Computed values

| crystal | space group | theory | volume [Å³/atom] |
|---|---|---|---|
| Si2VW2 | P4/mbm | MS-PBEl | 13.9 |